Fm-3m KCl(100) on P63mc CdSe(10-10) was studied in r2SCAN+rVV10, where its work of separation equals 0.254 J/m², its shortest distance across equals 2.68 Å and its interface dipole equals -1.23 eV.